Calculated properties

At the rev-vdW-DF2 with HSE06 band edges level, the point defect Cr_i in baddeleyite-type hafnium(IV) oxide (μi = μi(pure element) for every species) (remark: a lower state may be missing; not checked against measurements) shows an E_form (EF at midgap) of 2.10 eV and a favored charge state for the Fermi level at the gap center of 2 e.
According to a mean-field microkinetic model on RPBE//rev-vdW-DF2 (worse than guessing on published processes), thermal ALD of CoSi on Co/Si-terminated CoSi(100) from CoH(PF3)4, then SiH2I2 (doses: 10 Pa for 2 s then 100 Pa for 10 s, with 5 s purges) (remark: this model missed its lab check; growth from the precursor alone may be false; no growth of CoSi; that may be false, as this functional puts deposition too far uphill) has a net GPC (Co, 100 °C) of 0.00 atoms/nm², a net GPC (Si, 100 °C) of 0.00 atoms/nm², a net GPC (Co, 200 °C) of 0.00 atoms/nm², a net GPC (Si, 200 °C) of 0.00 atoms/nm², a net GPC (Co, 300 °C) of 0.00 atoms/nm² and a net GPC (Si, 300 °C) of 0.00 atoms/nm².
At the harmonic transition-state theory on rev-vdW-DF2 level, the surface reaction SiCl3CH3* → SiCl2CH3* + Cl* on the Si-terminated IrSi(011) surface (axes b < a < c) (remark: this method missed its lab check on barriers; further bonds break past the saddle) shows a log10 kf(200 °C) in s⁻¹ of 3.8, a log10 kf(300 °C) in s⁻¹ of 5.2, a log10 kf(400 °C) in s⁻¹ of 6.2, a log10 of the backward rate constant in site⁻¹ s⁻¹ at 300 °C and unit coverages of -8.1 and a log10 of the reaction probability per gas-surface collision at 300 °C of -7.0.
According to rev-vdW-DF2//r2SCAN+rVV10, HCl on Ge(100)-(2×1) with each dimer atom capped by a single H (undissociated, 0.78 molecules/nm²) (remark: not checked against measurements) has an energy of adsorption, negative when adsorption is favorable of -0.18 eV.
At the r2SCAN+rVV10 level, adsorbed InCl3 on bare Co(0001) (undissociated, 1.19 molecules/nm²) (remark: this method missed its lab check; counts from the monomer, though the vapour can be largely dimers; at best metastable, as a reacted form is lower in r2SCAN+rVV10) shows an energy of adsorption, negative when adsorption is favorable of -2.49 eV.
At the transition-state theory on rev-vdW-DF2//r2SCAN+rVV10 level, the etch step *PtCl + *Cl → PtCl2(g) (the Pt is an adatom, and takes Cl from the terrace) on Pt(111) at a terrace loading of 3.7 Cl/nm² (lateral cell area of 1.07 nm²) (remark: not checked against measurements; a higher saddle may lie on the way; its electronic state is in doubt; the products lie above the transition state; the saddle may be that of another motion) shows a log10 of the rate constant of the barrier-crossing step at 25 °C, with k in s⁻¹ of 10.0, a log10 of the rate constant of the barrier-crossing step at 250 °C, with k in s⁻¹ of 11.1 and a log10 of the rate constant of the barrier-crossing step at 600 °C, with k in s⁻¹ of 11.7.
At the r²SCAN level, an O atom (bonded to 1 In, 1 Ga and 1 Zn; 3.95 Å from the defect) at an O vacancy (charge +2; the missing O was bonded to 3 In; nearest metals In at 2.4 Å, In at 2.6 Å, In at 2.9 Å, Zn at 3.1 Å and In at 4.0 Å) in amorphous InGaZnO4 of low density (4.75 g/cm³) (remark: not checked against measurements; a learned potential made the glass; without the cell's charged background, about 0.2 eV higher per unit of positive charge; with the core hole its sign may differ) shows an initial-state chemical shift of the O 1s binding energy from its mean in the defect-free film of 0.24 eV and an O 1s binding energy shift without final-state effects, relative to the same atom in the absence of the defect of 0.32 eV.
According to PBE0-D3(BJ)/SMD//B3LYP-D4, the aqueous cleavage of the Si-O bond of Si(OSi(OH)3)2F-OSi(OH)3 (a cluster model of SiO2) by acid hydrolysis with H3O⁺ (3 additional explicit water molecules, 1 M etchant, associative mechanism) (remark: this method missed its lab check; the change with temperature is unreliable; probably too high, as the hydronium must stay beside the bond) has a base-10 logarithm of the per-bond Eyring rate in s⁻¹ at 80 °C and an etchant concentration of 1 mol L⁻¹ of -2.5 and a base-10 logarithm of the per-bond Eyring rate in s⁻¹ at 160 °C and an etchant concentration of 1 mol L⁻¹ of -1.7.
According to r²SCAN, HfO2 (polar orthorhombic Pca2₁) doped with Sc on 12.5% of the cation sublattice and charge-balanced by vacancies on 3.12% of O sites ((001) film, equibiaxial strain -2%, one SQS realization, cell contents Hf28Sc4O62) (remark: not checked against measurements) has a computed VBM–CBM gap (counting any defect levels) of 4.32 eV.
At the r2SCAN+rVV10 level, the etch reaction NiCl2(s) + C2H6(g) → NiCl(C2H5)(g) + HCl(g) of bulk NiCl2 (R-3m) (remark: another spin state is close in energy) shows a total reaction energy per atom removed of 4.23 eV.
According to r2SCAN+rVV10, the reaction Ru(dmbd)(CO)3 → C9H9O3Ru* + H* (by C-H scission; Ru(dmbd)(CO)3 = tricarbonyl(2,3-dimethylbutadiene)ruthenium) on clean (001) surface of C54-TiSi2 (lateral cell area: 1.57 nm²) (remark: this method missed its lab check on barriers; other bonds change too; the slab has a lower form) has an activation barrier from the adsorbed state of 1.17 eV and a TS energy relative to separated reactants of -2.01 eV.
At the GGA-PBEsol level, the point defect Cl_As in cubic boron monoarsenide (F-43m) (uncharged, 2 unpaired e⁻) (remark: from a small supercell, whose images affect the defect strongly) shows a minimum principal value of the onsite force-constant tensor Φii of the chlorine atom of 2.4 eV/Å², a middle eigenvalue of the on-site force-constant matrix of Cl of 7.5 eV/Å² and an on-site force constant of Cl along the stiffest direction of 9.6 eV/Å².
At the r2SCAN+rVV10 level, GaN (wurtzite), Ca content 8.33% and Ge content 8.33% of cation sites (σ = 0, single SQS configuration, Ga40Ca4Ge4N48) (remark: not checked against measurements) shows an a-axis lattice constant of 3.218 Å and a unit-cell parameter c of 5.232 Å.
According to LDA + Kubo-Greenwood on PBEsol geometries, randomly placed Ge atoms on Si sites in CoSi2 (Fm-3m) (5.8 per 100 lattice sites, or 9% of the Si sites, atoms at rest, averaged over directions) (remark: not checked against measurements; the extrapolation to zero broadening is over 20% unsure; may be somewhat high, as the method gives the perfect crystal a resistivity too) has a residual resistivity ρ0 of 1.5 μΩ cm and a ratio of residual resistivity ρ0 to defect content of 0.26 μΩ cm per % of sites.
According to PBEsol with a finer k-mesh on r2SCAN+rVV10 geometries, (0001)-oriented wurtzite Al0.67Sc0.33N between shorted (110)-oriented niobium electrodes (8 cation monolayers, alloy ordered with zigzag chains of the minor cation, misfit taken up by straining the bcc Nb, atomically abrupt interfaces, no domain walls) (remark: the same calculation in r2SCAN+rVV10 missed its lab check; the electrode is strained by up to 5.1%; includes any change in the interface's bonding) has a Φn(P away from electrode) − Φn(P toward electrode) of -0.09 eV.
At the LAK on r2SCAN geometries level, an O atom (bonded to 4 Ga; 3.73 Å from the defect) at interstitial H (charge +1; as a hydroxyl; nearest metals Ga at 2.2 Å, Ga at 2.3 Å, Ga at 2.6 Å, Ga at 2.9 Å and Ga at 2.9 Å) in amorphous Ga2O3 (remark: such values missed their lab check; a learned potential made the glass; includes a lasting rearrangement of the glass; the sign means little, as η is near 1) shows a C_Q(¹⁷O) of -1.27 MHz.
At the rev-vdW-DF2 on r2SCAN+rVV10 geometries level, the reaction Si-O + H2S → Si-SH + H-O of one molecule with one Si-O bond in a-SiO2 (one site chosen for a low-lying TS, d(Si–O) = 1.64 Å, ∠Si–O–Si = 128°, 4 O on the attacked Si, 2 Si on the leaving O) (remark: not checked against measurements; a learned potential made the glass) shows a reactant complex energy with respect to the isolated molecule and the empty glass of -0.31 eV.
At the harmonic transition-state theory on r2SCAN+rVV10//rev-vdW-DF2 level, cyclo[C(CH2CH3)CH2CH2CH2CH2CH2]_ads → cyclo[C(CH2CH3)CH2CH2CH2CH2CH]_ads + H_ads at the molybdenum (111) surface (remark: the same calculation in rev-vdW-DF2 missed its lab check on barriers) shows a log10 kf(200 °C) in s⁻¹ of 11.0, a log10 kf(300 °C) in s⁻¹ of 11.3, a log10 kf(400 °C) in s⁻¹ of 11.5 and a log10 of the backward rate constant in site⁻¹ s⁻¹ at 300 °C and unit coverages of 4.9.
At the rev-vdW-DF2 level, MeCHO adsorbed on TiN(111), with a full layer of O in the places of the next N, and H on one O in three (coverage 1.08 per nm², intact) (remark: not checked against measurements; an idealized termination) shows an energy of adsorption, negative when adsorption is favorable of -0.57 eV.
According to ωB97M-V/SMD//B3LYP-D4 with 12 explicit outer waters, the aqueous equilibrium [Ag(H2O)4]⁺ + NH2OH ⇌ [Ag(NH2OH)(H2O)2]⁺ + 2 H2O (ligand, in any protonation state: hydroxylamine) (remark: this method missed its lab check; the method's mean absolute error on like measurements is 1.8 log units) has a log₁₀ K_bind (25 °C) of 0.8 and a standard free energy of reaction (ΔG°_r, 25 °C) of -4.5 kJ/mol.
At the ωB97M-V//PBE0-D3(BJ) level, the gas-phase reaction ScI → Sc + I (remark: not checked against measurements; spin-contaminated; a ground state's spin is unsure) shows an enthalpy of bond dissociation at 298 K of 277.6 kJ/mol, a reaction Gibbs energy, ΔrG, at T = 298 K and p = 1 bar of 247 kJ/mol, a reaction Gibbs energy, ΔrG, at T = 500 K and p = 1 bar of 227 kJ/mol and a reaction Gibbs energy, ΔrG, at T = 700 K and p = 1 bar of 206 kJ/mol.
At the PBEsol on rescaled r2SCAN geometries level, an isolated [100] nanowire with a diameter of 1.06 nm, made of MoSi2 (moly disilicide) (I4/mmm) (21 atoms/cell, cell formula Mo7Si14) (remark: functionals differ widely on its moments; its moments gain little, and may vanish with more k-points) shows an electronic density of states at the Fermi energy, N(EF) of 0.486 states/(eV atom).
At the rev-vdW-DF2 level, solid Li2(diglyme)(hfac)2(H2O) (crystalline molecular solid, P-1, 2 formula units per primitive unit cell, crystallographic disorder removed in the model) (remark: this method missed its lab check on differences between like compounds; this functional's sublimation energies depend on the pseudopotentials) shows an electronic sublimation energy (no vibrational corrections) of 175.8 kJ/mol, a ΔH_sub(298 K) estimated as ΔE_static − 2RT of 170.8 kJ/mol, an intermolecular cohesive energy (molecules fixed in their crystal conformation) of 196.5 kJ/mol and a ΔE_relax (isolated molecule, crystal geometry → optimized geometry) of -20.7 kJ/mol.
According to r²SCAN, H_i-V_Zr in monoclinic zirconium(IV) oxide (P2_1/c) (C1-symmetric defect with net charge -3) (remark: the structure may be metastable in r2SCAN) has a H–O bond length at the defect of 0.984 Å, a H...O separation between the hydrogen of the defect and the closest acceptor it points towards of 1.834 Å and a total spin moment m_spin of 0 μ_B.
According to B2GP-PLYP-D3(BJ)//ωB97X-D3(BJ), gaseous LaMe3 (name: trimethyllanthanum) (remark: not checked against measurements) has a vertical ionisation energy (VIE) of 8.10 eV, an adiabatic ionization potential of 7.23 eV, a vertical EA of 0.64 eV, an electron affinity E(optimized neutral) − E(optimized anion) of 0.69 eV and a negative-ion vertical detachment energy of 0.74 eV.
At the PBE0-D3(BJ)//ωB97X-D3(BJ) level, the gas-phase ion-pair formation e⁻ + Hf(NEtMe)4 → Hf(NEtMe)3⁺ (rearranged) + NEtMe⁻ + e⁻ (remark: not checked against measurements) shows a minimum energy thermochemically required for the reaction at 0 K of 8.25 eV.
According to HSE, the point defect Y_Si in β-trisilicon tetranitride (spin-1/2 center with charge -2, near-Cs symmetry) (remark: this charge is never the stable one) has a total spin population on the N atoms of 0.32 electrons, a total spin population on the Si atoms of 0.45 electrons and a total spin population on the Y atoms of 0.24 electrons.
According to HSE06 on r2SCAN geometries, an O atom (bonded to 4 Ga at 1.89 to 2.10 Å) in amorphous In-Ga-O with In:Ga = 1:5 (undefected host, quenched structure no. 1) (remark: such values missed their lab check; a learned potential made the glass) has a C_Q(¹⁷O) of -3.36 MHz.
According to scalar-relativistic ωB97M-V, an isolated pair of neutral H and Cs atoms (lowest electronic state found, relative to the separate atoms) (remark: not checked against measurements) has an interatomic potential energy U(r) at r = 0.6 Å of 91.13 eV, an interatomic potential energy U(r) at r = 0.7 Å of 58.16 eV, an interatomic potential energy U(r) at r = 0.8 Å of 37.72 eV, an interatomic potential energy U(r) at r = 0.9 Å of 24.95 eV, an interatomic potential energy U(r) at r = 1 Å of 16.91 eV and an interatomic potential energy U(r) at r = 1.1 Å of 11.69 eV.
At the ωB97M-V//r2SCAN+rVV10 level, the reaction H2(g) + F* → H* + HF(g) (exchange with a surface group; the two bonds swap partners) at a surface Si atom on F-covered Si(001)-2×1 (2.36 nm² cell) (remark: not checked against measurements) shows an activation energy from the adsorbed state of 2.18 eV, a transition state energy with respect to the isolated reactants of 2.10 eV, a backward barrier from the adsorbed products of 1.65 eV and an overall kinetic barrier for reaction and desorption (largest cumulative climb between any state and a later one) of 2.18 eV.
According to PBE0-D3(BJ)/SMD//B3LYP-D4, neutral Si–N hydrolysis of Si(NHSiH3)(NH2)2-NHSiH3 (Si3N4 cluster model) in water (pure water, 3 explicit water molecules added, via the associative pathway) (remark: this method missed its lab check; ωB97M-V's Si-N barriers are far below those from measured etch rates) has a Gibbs energy of activation at 25 °C taken as the largest increase from the reactants or any preceding minimum of 74.7 kJ/mol and a log10 of the reaction rate per bond in 1/s from the Eyring equation for pure water at 25 °C of -0.3.
At the ωB97M-V//ωB97X-D3(BJ) level, gaseous (CH3)2NCH2CH2CH (remark: not checked against measurements; a ground state's spin is unsure) shows an adiabatic ionisation energy to the rearranged cation of 4.44 eV.